DFT results

Task: estimate the HSE06 on r2SCAN geometries result for a Ga atom (bonded to 4 O; 3.50 Å from the defect) at an O vacancy (charge 0; the missing O was bonded to 2 Ga and 2 Zn; nearest metals Ga at 1.6 Å, Ga at 1.8 Å, Zn at 2.5 Å, Zn at 2.6 Å and Zn at 2.8 Å) in amorphous ternary oxide containing gallium and zinc in a mole ratio of 2 to 1 (remark: such values missed their lab check; a learned potential made the glass).
Answer: C_Q(⁷¹Ga) 15.2 MHz

Q: What does LAK on r2SCAN geometries give for a Ga atom (bonded to 4 O at 1.83 to 1.94 Å) in amorphous ternary oxide containing indium and gallium in a mole ratio of 1 to 5 (defect-free quenched configuration #5) (remark: such values missed their lab check; a learned potential made the glass)?
A: The C_Q(⁷¹Ga) is 19.8 MHz.

Q: What does r2SCAN with semicore states give for a Ga atom (bonded to 5 O at 1.83 to 2.04 Å) in amorphous In-Ga-Zn oxide (In:Ga:Zn = 1:2:1) (defect-free, quenched sample 5) (remark: such values missed their lab check; a learned potential made the glass; the sign means little, as η is near 1)?
A: The C_Q(⁷¹Ga) is -10.4 MHz.

Q: What does HSE06 on r2SCAN geometries give for a Ga atom (bonded to 4 O; 2.75 Å from the defect) at interstitial H (charge -1; as a hydroxyl; nearest metals Ga at 2.2 Å, Ga at 2.7 Å, Ga at 2.7 Å, Ga at 2.8 Å and In at 3.0 Å) in non-crystalline In–Ga–Zn oxide with [In]:[Ga]:[Zn] = 1:4:1 (remark: such values missed their lab check; a learned potential made the glass; metals trap two of the electrons, and in HSE06 such forms are almost never as stable as charge +1; includes a lasting rearrangement of the glass)?
A: The C_Q(⁷¹Ga) is -17.5 MHz.

Task: estimate the HSE06 on r2SCAN geometries result for a Ga atom (bonded to 4 O; to 5 O without the defect; 3.90 Å from the defect) at interstitial H (charge -1; as a hydroxyl; nearest metals Zn at 2.2 Å, Ga at 2.6 Å, Ga at 2.7 Å, Ga at 2.8 Å and Ga at 2.9 Å) in amorphous ternary oxide containing gallium and zinc in a mole ratio of 5 to 1 (remark: such values missed their lab check; a learned potential made the glass; metals trap two of the electrons; includes a lasting rearrangement of the glass).
Answer: C_Q(⁷¹Ga) 14.9 MHz

Q: What does r2SCAN with semicore states give for a Ga atom (bonded to 4 O at 1.81 to 1.89 Å) in amorphous In-Ga-Zn oxide (In:Ga:Zn = 2:3:1) (defect-free, quenched sample 3) (remark: such values missed their lab check; a learned potential made the glass)?
A: The C_Q(⁷¹Ga) is -17.9 MHz.

Q: What does r2SCAN with semicore states give for a Ga atom (bonded to 4 O at 1.78 to 1.84 Å) in amorphous ternary oxide containing indium and gallium in a mole ratio of 1 to 2 (defect-free quenched configuration #3) (remark: such values missed their lab check; a learned potential made the glass)?
A: The C_Q(⁷¹Ga) is -20.4 MHz.

Task: estimate the HSE06 on r2SCAN geometries result for a Ga atom (bonded to 4 O; 2.92 Å from the defect) at interstitial H (charge -1; as H on metal; nearest metals Zn at 1.7 Å, In at 1.9 Å, Zn at 2.5 Å, Ga at 2.9 Å and In at 3.2 Å) in non-crystalline In–Ga–Zn oxide with [In]:[Ga]:[Zn] = 5:1:3 (remark: such values missed their lab check; a learned potential made the glass; usually not the lowest form at this charge).
Answer: C_Q(⁷¹Ga) 9.9 MHz

Task: estimate the r2SCAN with semicore states result for a Ga atom (bonded to 5 O at 1.85 to 1.99 Å) in amorphous Ga-Zn oxide (Ga:Zn = 1:1) (defect-free, quenched sample 8) (remark: such values missed their lab check; a learned potential made the glass).
Answer: C_Q(⁷¹Ga) 14.7 MHz

Q: What does DFT-r2SCAN give for a Ga atom (neighbours O at 1.82, 1.82, 1.83 and 1.93 Å; nearest metal Zn at 3.04 Å; 2.48 Å from the defect) at interstitial H (charge +1; as a hydroxyl; nearest metals Ga at 2.5 Å, Zn at 2.6 Å, Zn at 2.9 Å, Zn at 2.9 Å and Zn at 3.0 Å) in amorphous Ga-Zn oxide (Ga:Zn = 1:5) (remark: such values missed their lab check; a learned potential made the glass)?
A: The C_Q(⁷¹Ga) is 18.5 MHz and the quadrupole asymmetry parameter η is 0.74.

Task: estimate the DFT-r2SCAN result for a Ga atom (bonded to 4 O; 3.18 Å from the defect) at interstitial H (charge -1; as a hydroxyl; nearest metals Ga at 2.4 Å, Ga at 2.5 Å, Ga at 2.7 Å, Ga at 2.9 Å and Ga at 3.2 Å) in amorphous form of Ga2O3 (remark: such values missed their lab check; a learned potential made the glass; metals trap two of the electrons; includes a lasting rearrangement of the glass; the sign means little, as η is near 1).
Answer: C_Q(⁷¹Ga) -8.4 MHz and quadrupole asymmetry parameter η 0.98

Q: What does LAK on r2SCAN geometries give for a Ga atom (bonded to 4 O; 3.43 Å from the defect) at an O vacancy holding two H (charge +2; as one H on metal and a hydroxyl; the missing O was bonded to 3 Ga; nearest metals Ga at 1.9 Å, Ga at 2.0 Å, Ga at 2.4 Å, In at 3.3 Å and Ga at 3.3 Å) in amorphous ternary oxide containing indium and gallium in a mole ratio of 1 to 1 (remark: such values missed their lab check; a learned potential made the glass; the sign means little, as η is near 1)?
A: The C_Q(⁷¹Ga) is -21.7 MHz.

Q: What does HSE06 on r2SCAN geometries give for a Ga atom (bonded to 4 O; to 5 O without the defect; 3.56 Å from the defect) at an O vacancy (charge +2; the missing O was bonded to 1 Ga and 2 Zn; nearest metals Zn at 1.8 Å, Ga at 1.9 Å, Zn at 2.2 Å, Ga at 3.1 Å and Zn at 3.4 Å) in amorphous ternary oxide containing gallium and zinc in a mole ratio of 1 to 2 (remark: such values missed their lab check; a learned potential made the glass; includes a lasting rearrangement of the glass)?
A: The C_Q(⁷¹Ga) is -13.5 MHz.

Task: estimate the DFT-r2SCAN result for a Ga atom (bonded to 5 O; 4.00 Å from the defect) at an O vacancy holding one H (charge -1; as H on metal; the missing O was bonded to 1 In and 2 Ga; nearest metals Ga at 1.8 Å, In at 2.4 Å, Ga at 2.8 Å, In at 3.4 Å and Ga at 3.5 Å) in non-crystalline In–Ga–Zn oxide with [In]:[Ga]:[Zn] = 3:2:1 (remark: such values missed their lab check; a learned potential made the glass; it may ionize in a larger cell; metals trap two of the electrons, and in HSE06 such forms are almost never as stable as charge +1).
Answer: C_Q(⁷¹Ga) 13.0 MHz and quadrupole asymmetry parameter η 0.80

Q: What does DFT-r2SCAN give for a Ga atom (bonded to 5 O; to 4 O without the defect; 3.36 Å from the defect) at interstitial H (charge -1; as a hydroxyl; nearest metals Zn at 2.5 Å, In at 2.6 Å, In at 2.8 Å, In at 2.9 Å and In at 3.3 Å) in amorphous In-Ga-Zn oxide (In:Ga:Zn = 10:1:1) (remark: such values missed their lab check; a learned potential made the glass; it may ionize in a larger cell; metals trap two of the electrons, and in HSE06 such forms are almost never as stable as charge +1)?
A: The C_Q(⁷¹Ga) is -12.1 MHz and the quadrupole asymmetry parameter η is 0.59.